Simulation summary

- ordered Zr₀.₂₅Ti₀.₇₅Se₁.₂₅Te₀.₇₅ (P3m1): rev-vdW-DF2 density 5.785 g/cm³, mean distance to the nearest neighbour 2.663 Å, lattice constant a 3.666 Å, lattice constant c 24.97 Å, mean distance from the Ti site to its 6 nearest neighbours 2.671 Å
- ordered Mg₀.₂₅Zn₀.₇₅Te (Amm2), +1.5% (001) biaxial strain: PET-OMat-S (machine-learned potential) energy relative to the unstrained cell 2.060 meV/atom, mean in-plane stress, positive in tension 0.711 GPa